Crystal & System & Method & Remark & Result \\
\hline
α-cristobalite SiO2(101) with 4.9 single silanols per nm² & etch step (*CH2)2(*O)SiF + HF(g) + NH3(g) → (*CH2)(*O)SiF2 + *CH3 + NH3(g) (HF breaking the Si-C back bond, with NH3 as the proton's relay; CH2 in place of two of the site's O neighbours), 1.63 nm² cell & RPBE//r2SCAN+rVV10 & r2SCAN+rVV10 missed its lab check on barriers; a higher saddle may lie on the way; the saddle covers only a later part of the step & Ea from the adsorbed state 2.42 eV; ETS relative to the separated reactants 1.52 eV \\
otherwise clean AlSb(110) surface & reaction H* + H* → H2(g) (recombinative desorption) at two bonded surface atoms (Al-H and Sb-H), cell cross-section 1.61 nm² parallel to the surface & RPBE//r2SCAN+rVV10 & r2SCAN+rVV10 missed its lab check on barriers & energy barrier 0.89 eV; activation energy of the reverse reaction starting from the adsorbed products 1.00 eV \\
β-Si3N4(0001) with 6.0 NH2 and 6.0 NH per nm² & reaction Ga-N-H* + TaCl5 → Ga-N-TaCl4* + HCl (next cycle's ligand exchange; following N-H* + GaMe3 → N-GaMe2* + CH4 and then N-GaMe2* + NH3 → N-GaMe(NH2)* + CH4 and then N-GaMe(NH2)* + NH3 → N-Ga(NH2)2* + CH4; the grafted Ga is bonded to one N and one NH2 of the surface), 1.50 nm² cell & r2SCAN+rVV10 & this method missed its lab check on barriers & Ea from an intermediate 0.72 eV; energy of the transition state with respect to the infinitely separated reactants -1.60 eV; reverse activation barrier from an intermediate 0.49 eV; overall ΔE‡ including the desorption step (greatest rise from any state to any that follows it) 1.11 eV \\
a-CaMgSi2O6 & reaction Si-O + HF → Si-F + H-O of one molecule with one Si-O bond, at the bond site of the lowest-energy saddle point identified & PBE0-D3(BJ) on r2SCAN+rVV10 geometries & barely checked against measurements; a learned potential made the glass; probably about 0.2 eV too low, to judge by coupled cluster on molecules; the search is unsure in glasses with a metal; the molecule may have easier ways to react; the attacked bond doesn't fully break; includes the molecule's move from another atom, where it may react more easily & activation energy relative to the molecule's lowest-energy state next to the bond 0.09 eV \\